Computed values

| Crystal | System | Theory | Remark | Vertical excitation energy from the VBM to the defect level, initial charge state +5 [eV] |
|---|---|---|---|---|
| baddeleyite-type HfO2 | interstitial Ir (Ir_i), net spin 2 μB at charge +5 and 1 μB at charge +4 | DD-r2SCAN | an unsure charge correction; the host also self-traps holes; such values missed their lab check | 1.37 |